Q: What does hybrid DFT (HSE06) give for BaPbTi2O6 (space group I4mm)?
A: The computed min. direct gap is 3.64 eV.

Task: estimate the DFT-PBE result for Cs2Ba5Au10Sn2 (space group R-3m).
Answer: enthalpy of formation -0.6 eV per atom